First-principles data

Calculations on SrPd2As2 (space group No. 139) with r2SCAN, from the optical spectrum yield a Drude plasma energy ħω_p of 4.86 eV.

Calculations on Bi2O2(C4O4) (space group C2/m) with r2SCAN+rVV10 yield a heat of formation of -0.86 eV atom⁻¹.